Computed values

A Ga atom (bonded to 4 O; 3.93 Å from the defect) at an O vacancy holding two H (charge +2; as one H on metal and a hydroxyl; the missing O was bonded to 1 Ga and 3 Zn; nearest metals Ga at 1.7 Å, Zn at 2.3 Å, Zn at 2.8 Å, Zn at 3.0 Å and Zn at 3.4 Å) in amorphous GaZnO_x (Ga/Zn = 1/2) was studied in DFT-r2SCAN (remark: such values missed their lab check; a learned potential made the glass), where its C_Q(⁷¹Ga) equals 15.2 MHz and its asymmetry η_Q of the quadrupole coupling tensor equals 0.43.
Within DFT-HSE06, a substitutional zirconium impurity at the yttrium site adjacent to an yttrium vacancy (ZrY–VY) in bixbyite yttria (in its lowest form at each charge) (remark: not checked against measurements) is found to have a lowest principal elastic dipole moment at charge -2 and E_F = E_v (positive sign: defect expands the lattice) of -1.9 eV, a middle eigenvalue of the elastic dipole tensor, charge state -2, E_F at the valence band maximum (positive for lattice expansion) of 1.7 eV and a highest principal component of the elastic dipole tensor, P_max (charge state -2, Fermi level at the valence band maximum, positive for expansion of the host) of 10.0 eV.
Within DFT-r2SCAN, an O atom (bonded to 3 In and 1 Ga; 2.92 Å from the defect) at an O vacancy (charge 0; the missing O was bonded to 1 In and 2 Ga; nearest metals Ga at 1.7 Å, Ga at 2.0 Å, In at 2.4 Å, In at 2.9 Å and Ga at 3.7 Å) in amorphous In-Ga oxide (In:Ga = 2:1) (remark: not checked against measurements; a learned potential made the glass; it may ionize in a larger cell; with the core hole its sign may differ) is found to have an initial-state O 1s core-level binding energy shift relative to the O average in the defect-free film of 0.60 eV and a ΔE_B(O 1s, initial state) with respect to the same site in the defect-free cell of 0.00 eV.
Within LAK on r²SCAN geometries, an O atom (bonded to 2 Ga and 2 Zn at 1.91 to 2.10 Å) in amorphous phase of In-Ga-Zn-O with 1:1:4 cation stoichiometry (defect-free, quenched sample 6) (remark: such values missed their lab check; a learned potential made the glass) is found to have a ¹⁷O quadrupole coupling C_Q (eQV_zz/h) of 1.56 MHz.
Within LAK on r²SCAN geometries, an O atom (bonded to 1 In, 1 Ga and 1 Zn at 1.82 to 2.14 Å) in amorphous phase of In-Ga-Zn-O with 1:2:1 cation stoichiometry (defect-free, quenched sample 5) (remark: such values missed their lab check; a learned potential made the glass) is found to have a ¹⁷O quadrupole coupling C_Q (eQV_zz/h) of 4.40 MHz.
an Mo atom dissolved interstitially in amorphous ZrSiO4 (charge 0, mean over cells' lowest sites) was studied in DD-PBE0 on r²SCAN geometries (remark: not checked against measurements; a learned potential made the glass), where its E_sol (ref. free Mo atom) equals -1.50 eV.
substitutional Zn on an Hf site near the amorphous HfO2/amorphous InGa3Zn2O8 interface (0.9 Å into the amorphous HfO2 from interface 2, at a site bonded to 6 O) was studied in DFT-HSE06 (remark: one site in one model), where its net spin magnetic moment in charge state +1 equals 1 μ_B, its minimum bond length at the Zn atom (Zn–O bond), charge state +1 equals 1.897 Å, its IAO charge of the Zn atom, charge state +1 equals 1.52 e and its maximum Hirshfeld spin moment on a single atom (O), charge state +1 equals 0.48 μ_B.
A substitutional nitrogen impurity at the oxygen site adjacent to a silicon-on-hafnium antisite defect (NO–SiHf) in hafnon (hafnium orthosilicate) (charge 0, spin 1/2, about Cs symmetry, nucleus: O with 1 Si at 1.59 Å and 1 Hf at 1.99 Å, 2.83 Å from the atom with the most spin, mean of 2 alike) was studied in DFT-HSE06, where its isotropic part of the ¹⁷O hyperfine tensor equals -1.93 MHz, its electron–nuclear dipolar coupling constant T for ¹⁷O (A∥ = A_iso + 2T) equals -1.55 MHz, its C_Q(¹⁷O) equals -3.71 MHz, its asymmetry of the EFG tensor equals 0.27, its site spin magnetisation (Voronoi-cell integration) equals 0.006 electrons and its net p-electron spin within the atom's projector augmented-wave sphere equals 0.006 electrons.
Within DFT-r2SCAN, an O atom (bonded to 2 In and 2 Ga; 2.70 Å from the defect) at interstitial H (charge -1; as H on metal; nearest metals Ga at 1.6 Å, Ga at 2.9 Å, In at 2.9 Å, In at 3.0 Å and Ga at 3.2 Å) in amorphous InGaO_x (In/Ga = 3/1) (remark: not checked against measurements; a learned potential made the glass; usually not the lowest form at this charge; without the cell's charged background, about 0.2 eV higher per unit of positive charge; with the core hole its sign may differ) is found to have an initial-state O 1s core-level binding energy shift relative to the O average in the defect-free film of -0.10 eV and a ΔE_B(O 1s, initial state) with respect to the same site in the defect-free cell of -0.21 eV.
An O atom (neighbours Ga at 1.89 Å (which has 5 O), Ga at 1.91 Å (5 O), In at 2.20 Å (6 O)) in amorphous InGaO_x (In/Ga = 1/2) (defect-free, quenched sample 3, 1 eV broadening, energy scale calibrated to ZnO's measured peak) was studied in r²SCAN with a full core hole (remark: not checked against measurements; a learned potential made the glass), where its X-ray absorption cross-section σ at O K-edge peak 1 of 4 equals 1.28 Mb, its O K-edge XAS intensity at the top of peak 2 of 4 (as a cross section) equals 0.87 Mb, its O K-edge XANES peak cross-section (peak 3 of 4) equals 0.73 Mb and its σ_abs at the 4th of 4 O K-edge maxima equals 0.50 Mb.
the vapor-phase conversion of BCl(CH3)2 and Al(CH3)3 into B(CH3)3 and Al(CH3)2Cl by exchange of ligands was studied in CCSD(T)//ωB97X-D3(BJ) (remark: not checked against measurements), where its ΔH‡(298 K) relative to separated reactants on the singlet surface equals -20.3 kJ mol⁻¹.
Sn-O scission by H2SO4(aq) in Sn(CH3)(OH)2-OSn(OH)2CH3 (Sn-oxo resist cluster model) (3 further explicit waters, etchant at 1 mol/L, its parts already together, a path on which the metal first binds the new group) was studied in LC-ωPBE-D3(BJ)/SMD//B3LYP-D4 (remark: this method missed its lab check; includes the metal's uptake of water; the metal may hold too few waters; forms with a further bridge, which can be much lower, were left out), where its relative Gibbs energy of the pre-reactive complex (25 °C, separated reactants as zero) equals -63.3 kJ mol⁻¹ and its G_rel of the 1st TS (forming Sn–O bond, 25 °C, zero at separated reactants) equals -49.3 kJ mol⁻¹.
An Al atom (in C2H6AlO; bonded to O and C, and to 2 O of the surface) of the adsorbed product of the step O-AlEt2* + H2O → O-AlEt(OH)* + C2H6 (earlier: AlEt3 monomer binds at O-H and loses Et as C2H6) on a-InGaZnO4 (6.9 OH/nm²) (coverage 0.86 per nm²) was studied in PBEsol ΔSCF on r²SCAN+rVV10 geometries (remark: its lab check passed, but had no case like this; one small patch, and a learned potential made the glass; the surface is metastable, as it has a lower form; its calibration, in a metal, may not carry over; the product may have lower forms), where its Al 2p3/2 BE (vs. E_vac of the adsorbate-free surface, one-point calibration to experiment) equals 77.68 eV.
Within DFT-HSE06, a substitutional boron impurity at the carbon site adjacent to a fluorine interstitial defect (B_C–F_i) in 4H-silicon carbide (4H polytype, charge -1, spin 1/2, on the quasi-cubic site of C, about Cs symmetry, nucleus: B with 4 Si at 1.91 to 2.03 Å and 1 F at 2.14 Å, part of the defect and with the most spin) (remark: this charge is never the stable one; in a test radical the isotropic part was over 25% off the all-electron value) is found to have a principal ¹¹B hyperfine coupling constant of smallest magnitude of -1.10 MHz, an intermediate-magnitude principal value of A(¹¹B) of -2.77 MHz, a largest-magnitude principal value of the ¹¹B hyperfine tensor of 88.4 MHz and a part of the ¹¹B hyperfine constant a_iso due to core-electron spin polarization of -39.8 MHz.
A C atom (in C5H7O2; bonded to O and 2 C; one of 2 alike) of the adsorbed product of the step Cu(acac)2 → Cu(acac)* + acac* on bare Ir(111) surface (coverage 0.98 per nm²) was studied in r²SCAN ΔSCF on r²SCAN+rVV10 geometries (remark: not checked against measurements; the product may have lower forms), where its shift in C 1s core ionisation energy (binding energy plus adsorbate-free surface work function) relative to carbon attached to 4 H in CH4 gas equals 0.33 eV, its carbon 1s chemical shift (initial-state part, relative to carbon bonded to 4 H in CH4 vapour, after adding the work function of the surface without adsorbates) equals 5.22 eV and its final-state (FS) term of the C 1s CLS (ref. C bound to 4 H in CH4 gas, adsorbate-free surface WF added) equals -4.89 eV.
An O atom (bonded to 1 In, 2 Ga and 1 Zn; 3.81 Å from the defect) at an O vacancy (charge 0; the missing O was bonded to 3 Ga; nearest metals Ga at 2.2 Å, Ga at 2.3 Å, Ga at 2.3 Å, Zn at 2.8 Å and Ga at 3.1 Å) in amorphous phase of In-Ga-Zn-O with 1:4:1 cation stoichiometry was studied in DFT-r2SCAN (remark: not checked against measurements; a learned potential made the glass; includes a lasting rearrangement of the glass; with the core hole its sign may differ), where its initial-state O 1s core-level binding energy shift relative to the O average in the defect-free film equals 0.18 eV and its ΔE_B(O 1s, initial state) with respect to the same site in the defect-free cell equals -0.13 eV.